Computed values

At the the study of a defect (r2SCAN+rVV10, against HSE06's band edges) level, interstitial Li in Sb8Se9S3 (space group P-1) shows a defect formation energy E_f (E_F at midgap, most favorable chemical potentials) of 0.41 eV and an interstitial formation energy at mid-gap (elemental reference) of -1.70 eV.
According to the study of a defect (r2SCAN, against HSE06's band edges), the Fe_Al defect in AlCuTe2 (space group I-42d, #122) has a defect formation energy E_f (E_F at midgap, most favorable chemical potentials) of 0.07 eV.
At the the study of a defect (r2SCAN+rVV10, against HSE06's band edges, with one trapped carrier's self-interaction removed) level, Cu on Ga's site in AgMg2GaTe4 (space group I-42m) shows a defect formation energy E_f (E_F at midgap, most favorable chemical potentials) of 0.78 eV.
At the the study of a defect (r2SCAN+rVV10, against HSE06's band edges, with one trapped carrier's self-interaction removed) level, the Au_Cd defect in Zn2Cd2TeSe3 (space group C2, #5) shows a defect formation energy E_f (E_F at midgap, most favorable chemical potentials) of 1.14 eV and an E_form (lowest-energy defect site, midgap E_F, growth conditions favouring the defect) of 1.14 eV.
According to the study of a defect (r2SCAN+rVV10, against HSE06's band edges), the C_i defect in InGeSe3 (space group P-31m, #162) has a defect formation energy E_f (E_F at midgap, most favorable chemical potentials) of 3.71 eV and an interstitial formation energy at mid-gap (elemental reference) of 3.71 eV.
At the the study of a defect (r2SCAN+rVV10, against HSE06's band edges) level, V on Si's site in Ag2HgSiTe2Se2 (space group C2) shows a defect formation energy E_f (E_F at midgap, most favorable chemical potentials) of 0.85 eV.
According to the study of a defect (r2SCAN+rVV10, against HSE06's band edges), interstitial N in Ag2CdGeTe3Se (space group Cm) has a defect formation energy E_f (E_F at midgap, most favorable chemical potentials) of 3.33 eV and an interstitial formation energy at mid-gap (elemental reference) of 2.30 eV.
At the the study of a defect (r2SCAN, against HSE06's band edges) level, the Zn_i defect in inverse spinel SnZn2O4 (space group Imma, #74) shows a defect formation energy E_f (E_F at midgap, most favorable chemical potentials) of -0.29 eV and an interstitial formation energy at mid-gap (elemental reference) of -0.76 eV.
At the the study of a defect (r2SCAN, against HSE06's band edges) level, the C_i defect in Ca6Si2O (space group P21/c, #14) shows a defect formation energy E_f (E_F at midgap, most favorable chemical potentials) of 0.53 eV and an interstitial formation energy at mid-gap (elemental reference) of 0.06 eV.
According to the study of a defect (r2SCAN, against HSE06's band edges), a vanadium atom occupying a B lattice site in B4C (space group Cm, #8) has a defect formation energy E_f (E_F at midgap, most favorable chemical potentials) of 4.10 eV.
At the the study of a defect (r2SCAN+rVV10, against HSE06's band edges, with one trapped carrier's self-interaction removed) level, the Ag_Zn defect in Zn3TeSe2 (space group Cc, #9) shows a defect formation energy E_f (E_F at midgap, most favorable chemical potentials) of 0.49 eV and an E_form (lowest-energy defect site, midgap E_F, growth conditions favouring the defect) of 0.41 eV.
At the the study of a defect (r2SCAN, against HSE06's band edges, with one trapped carrier's self-interaction removed) level, the Li_Zn defect in Zn2SiO4 (space group R-3, #148) shows a defect formation energy E_f (E_F at midgap, most favorable chemical potentials) of 0.77 eV.
According to the study of a defect (r2SCAN+rVV10, against HSE06's band edges), the N_i defect in Cd2Hg2MgTe5 (space group I-4m2, #119) has a defect formation energy E_f (E_F at midgap, most favorable chemical potentials) of 3.60 eV and an interstitial formation energy at mid-gap (elemental reference) of 2.57 eV.
According to the study of a defect (r2SCAN, against HSE06's band edges), the H_i defect in Y3Si6N11 (space group P4bm, #100) has a defect formation energy E_f (E_F at midgap, most favorable chemical potentials) of 1.22 eV.
According to the study of a defect (r2SCAN+rVV10, against HSE06's band edges), the P_Se defect in Se2O5 (space group P21/c, #14) has a defect formation energy E_f (E_F at midgap, most favorable chemical potentials) of -0.68 eV.
At the the study of a defect (r2SCAN, against HSE06's band edges) level, the Cu_i defect in ZrCa2O4 (space group Pbam, #55) shows a defect formation energy E_f (E_F at midgap, most favorable chemical potentials) of 2.75 eV and an interstitial incorporation energy of copper from its elemental phase, with the Fermi level at the centre of the band gap of 2.75 eV.
According to the study of a defect (r2SCAN, against HSE06's band edges), the S_i defect in orthorhombic CaF2 has a defect formation energy E_f (E_F at midgap, most favorable chemical potentials) of 5.24 eV and an interstitial formation energy at mid-gap (elemental reference) of 5.24 eV.
At the the study of a defect (r2SCAN, against HSE06's band edges, with one trapped carrier's self-interaction removed) level, the Ge_Si defect in Si2ON2 (space group Cmc21, #36) shows a defect formation energy E_f (E_F at midgap, most favorable chemical potentials) of 1.48 eV.
According to the study of a defect (r2SCAN, against HSE06's band edges), the Pd_Ge defect in BeGeAsP (space group Cc, #9) has a defect formation energy E_f (E_F at midgap, most favorable chemical potentials) of 2.12 eV.
At the the study of a defect (r2SCAN, against HSE06's band edges) level, the Sb_Mo defect in Mo4Sr5Ba7N16 (space group P21, #4) shows a defect formation energy E_f (E_F at midgap, most favorable chemical potentials) of 4.36 eV.
According to the study of a defect (r2SCAN+rVV10, against HSE06's band edges), the Cl_i defect in In4Te3 (space group Pnnm, #58) has a defect formation energy E_f (E_F at midgap, most favorable chemical potentials) of 0.90 eV and an interstitial formation energy at mid-gap (elemental reference) of -1.11 eV.
At the the study of a defect (r2SCAN+rVV10, against HSE06's band edges) level, the Cr_Ti defect in Ti3Pb2O8 (space group C2/m, #12) shows a defect formation energy E_f (E_F at midgap, most favorable chemical potentials) of -0.30 eV and an E_form (lowest-energy defect site, midgap E_F, growth conditions favouring the defect) of -0.30 eV.
At the the study of a defect (r2SCAN, against HSE06's band edges, with one trapped carrier's self-interaction removed) level, the Na_i defect in Ba2Si5N8 (space group Pmn21, #31) shows a defect formation energy E_f (E_F at midgap, most favorable chemical potentials) of 2.00 eV and an interstitial formation energy at mid-gap (elemental reference) of 1.84 eV.
At the the study of a defect (r2SCAN, against HSE06's band edges) level, the Ni_i defect in Zn4SeS3 (space group R3m, #160) shows a defect formation energy E_f (E_F at midgap, most favorable chemical potentials) of 2.09 eV and an interstitial formation energy at mid-gap (elemental reference) of 2.09 eV.
According to the study of a defect (r2SCAN, against HSE06's band edges, with one trapped carrier's self-interaction removed), As on S's site in Cd2ZnS3 (space group Imm2) has a defect formation energy E_f (E_F at midgap, most favorable chemical potentials) of 1.10 eV.
According to the study of a defect (r2SCAN, against HSE06's band edges), the Ni_Sn defect in SnAl2O5 (space group Cmcm, #63) has a defect formation energy E_f (E_F at midgap, most favorable chemical potentials) of 1.20 eV.
At the the study of a defect (r2SCAN, against HSE06's band edges) level, the F_i defect in beta-CdP2 shows a defect formation energy E_f (E_F at midgap, most favorable chemical potentials) of 0.86 eV and an interstitial formation energy at mid-gap (elemental reference) of -2.63 eV.
According to the study of a defect (r2SCAN, against HSE06's band edges), the Ni_i defect in β-TaON has a defect formation energy E_f (E_F at midgap, most favorable chemical potentials) of 2.09 eV and an interstitial formation energy at mid-gap (elemental reference) of 2.09 eV.
At the the study of a defect (r2SCAN+rVV10, against HSE06's band edges) level, the N_O defect in Ag2ZnC2O6 (space group R-3, #148) shows a defect formation energy E_f (E_F at midgap, most favorable chemical potentials) of 3.43 eV.
According to the study of a defect (r2SCAN+rVV10, against HSE06's band edges, with one trapped carrier's self-interaction removed), the Cu_Mg defect in HgMgSeS (space group R3m, #160) has a defect formation energy E_f (E_F at midgap, most favorable chemical potentials) of 0.25 eV.
At the the study of a defect (r2SCAN, against HSE06's band edges) level, the Li_i defect in Ga3ScN4 (space group Cm, #8) shows a defect formation energy E_f (E_F at midgap, most favorable chemical potentials) of 0.06 eV and an interstitial formation energy at mid-gap (elemental reference) of -0.48 eV.
At the the study of a defect (r2SCAN+rVV10, against HSE06's band edges) level, the Se_i defect in wurtzite InP (space group P63mc, #186) shows a defect formation energy E_f (E_F at midgap, most favorable chemical potentials) of 2.46 eV and an interstitial formation energy at mid-gap (elemental reference) of 1.81 eV.